With r2SCAN+rVV10, we obtain for the reaction Sn* + MoF6(g) → [1 Mo in Sn's place, with 2 F adsorbed]* + SnF4(g) at a top Sn atom (originally bonded to 5 O) on bare rutile-phase SnO2(110) slab (1.29 nm² cell) (remark: not checked against measurements; sensitive to the slab's thickness) a conversion-step reaction energy (negative = exothermic) of -0.39 eV.

Calculations on a freestanding 0.8 nm (0001) film of molybdenum phosphide (MoP) (#187) (5 atomic layers, both faces Mo-terminated, with 5.5 Cl atoms/nm² adsorbed in an ordered layer on the top face, 300 K, current along [1-100]) with PBEsol + non-self-consistent spin-orbit coupling on rescaled r2SCAN geometries (remark: not checked against measurements; the adsorbed atoms are so close that they probably repel and overlap) yield a ballistic electrical conductance per unit width with a rigid -0.2 eV shift of the Fermi level of 8.60 G₀/nm, a ballistic electrical conductance per unit width with a rigid -0.1 eV shift of the Fermi level of 8.10 G₀/nm, a ballistic electrical conductance per unit width with a rigid +0.1 eV shift of the Fermi level of 6.46 G₀/nm and a ballistic electrical conductance per unit width with a rigid +0.2 eV shift of the Fermi level of 6.68 G₀/nm.